Computed values

The initial uptake of B2H6 with no inhibitor on bare Si0.5Ge0.5(100), with buckled dimers (p(2×2)) versus amorphous SiO2 with 4.1 OH per nm² (precursor pressure of 10 Pa) was studied in transition-state theory on rev-vdW-DF2//r2SCAN+rVV10 (no better than guessing on published processes) (remark: this method missed its lab check on sticking probabilities; first steps on ideal surfaces, not a film's selectivity; one patch of a glass that a learned potential made; the limits are for a further step that takes 1 s or no time; the slab has a lower form; this approach missed its lab check on selectivity; uptake on bare SiGe may be too low), where its log10[r_uptake(bare SiGe)/r_uptake(SiO₂)] at 400 °C (lower bound) equals 0.1, its log10[r_uptake(bare SiGe)/r_uptake(SiO₂)] at 500 °C (lower bound) equals -1.5, its log10[r_uptake(bare SiGe)/r_uptake(SiO₂)] at 600 °C (lower bound) equals -2.7, its upper bound of the log10 uptake rate on bare SiGe relative to SiO₂ at 400 °C equals 5.2, its upper bound of the log10 uptake rate on bare SiGe relative to SiO₂ at 500 °C equals 4.5 and its upper bound of the log10 uptake rate on bare SiGe relative to SiO₂ at 600 °C equals 4.0.
the O* adlayer on Si-terminated ZrSi₂(021) (cell axes c < a < b) (in-plane cell area 0.92 nm²) was studied in optB88-vdW//rev-vdW-DF2 (remark: not checked against measurements; the surface itself rearranges; may be far too high, as forms that rebuild the surface were set aside), where its mean formation energy per adsorbate at 15.3 per nm², against O₂(g) equals -3.92 eV and its mean formation energy per adsorbate at 17.5 per nm², against O₂(g) equals -3.92 eV.